DFT results

According to PBEsol, CoAg (Pm-3m) has a net magnetic moment μ of 0.85 μB per atom.
According to PBE, Co5 Ru1 (P2/m, No. 10) has a net magnetic moment μ of 1.40 μB per atom.